incorporated water (one molecule, as H2O or two hydroxyls) in InGaZnO₄ glass cooled at 3 K ps⁻¹, charge 0, as two hydroxyls, with O bonded to Zn at 1.94 Å, Zn at 2.10 Å, In at 2.24 Å, and O bonded to Zn at 2.13 Å, In at 2.23 Å, In at 2.26 Å by r²SCAN (remark: a learned potential made the glass) -> highest harmonic vibrational frequency of the defect atoms (host fixed) 3580 cm⁻¹, mean QTAIM charge of those O atoms -1.27 e